First-principles data

With r2SCAN-D4//ωB97X-D3(BJ), we obtain for the gas-phase dissociative electron attachment e⁻ + SnMe2(iPr) → SnMe2⁻ + iPr (remark: not checked against measurements) an Eth (thermochemical, 0 K) of 0.36 eV.

Calculations on the gas-phase ion-pair formation e⁻ + FeF2(CO)2 → FeF(CO)2⁺ + F⁻ + e⁻ with r2SCAN-D4//ωB97X-D3(BJ) (remark: not checked against measurements) yield an Eth (thermochemical, 0 K) of 9.08 eV.

With ωB97M-V//ωB97X-D3(BJ), we obtain for gas-phase dissociative attachment (e + HOCO → OH⁻ + CO) (parent molecule: hydroxyformyl radical) (remark: not checked against measurements) an Eth (thermochemical, 0 K) of -0.69 eV.

With ωB97M-V//ωB97X-D3(BJ), we obtain for the gas-phase ion-pair formation e⁻ + GaH3(PMe3) → GaH3⁻ + PMe3⁺ + e⁻ (remark: not checked against measurements) an Eth (thermochemical, 0 K) of 8.50 eV.

Calculations on dissociative electron capture by gaseous CClBr₂I to give CBr₂I⁻ and atomic chlorine with B2GP-PLYP-D3(BJ)//ωB97X-D3(BJ) (remark: not checked against measurements) yield an Eth (thermochemical, 0 K) of 0.52 eV.

With B2GP-PLYP-D3(BJ)//ωB97X-D3(BJ), we obtain for the gas-phase dissociative ionization e⁻ + MnO2F → MnO2 + F⁺ + 2 e⁻ (remark: not checked against measurements; a ground state's spin is unsure; spin-contaminated) an Eth (thermochemical, 0 K) of 22.12 eV.

With B2GP-PLYP-D3(BJ)//ωB97X-D3(BJ), we obtain for electron-impact dissociative attachment of NbCl₅ gas forming NbCl₄ and Cl⁻ (remark: not checked against measurements) an Eth (thermochemical, 0 K) of -0.50 eV.

Calculations on dissociative ionization of gaseous InCl₂(OSiH₃) into InCl(OSiH₃) + Cl⁺ + 2 e⁻ by electron impact with PBE0-D3(BJ)//ωB97X-D3(BJ) (remark: not checked against measurements) yield an Eth (thermochemical, 0 K) of 16.58 eV.

Calculations on the gas-phase dissociative electron attachment e⁻ + SbMe2(NHMe) → SbMe(NHMe)⁻ + CH3 with CCSD(T)//ωB97X-D3(BJ) (remark: not checked against measurements) yield an Eth (thermochemical, 0 K) of 1.52 eV.

Calculations on the gas-phase dissociative ionization e⁻ + Ta(NtBu)(NMe2)2 → Ta(NtBu)(NMe2) + NMe2⁺ + 2 e⁻ with ωB97M-V//ωB97X-D3(BJ) (remark: not checked against measurements; a ground state's spin is unsure; the ion is taken intact, though it has a lower isomer) yield an Eth (thermochemical, 0 K) of 12.75 eV.

Calculations on dissociative electron capture by gaseous Al(SiCl₃)Cl₂ to give Al(SiCl₃)Cl⁻ and atomic chlorine with B2GP-PLYP-D3(BJ)//ωB97X-D3(BJ) (remark: not checked against measurements) yield an Eth (thermochemical, 0 K) of 2.26 eV.

With ωB97M-V//ωB97X-D3(BJ), we obtain for dissociative ionization of gaseous Rh(NH₂)₂ by electron impact to give Rh(NH₂) + NH₂⁺ + 2 e⁻ (remark: not checked against measurements) an Eth (thermochemical, 0 K) of 13.87 eV.